## gaseous BH(tBu)2⁻, doublet, anion of: bis(tert-butyl)borane
ωB97X-D3(BJ) results
remark: more diffuse functions might bind the anion more; the ion is at best metastable
B-H distance (center to ligand): 1.228 Å
B-C distance (center to ligand): 1.636 Å
C-B-C angle: 125 degrees
smallest C-B-H angle: 112 degrees
largest C-B-H angle: 114 degrees